First-principles data

1. TaSn3S8 (P-3m1): OFR2 density of states within about 0.4 eV of the Fermi energy 0.182 states/eV per atom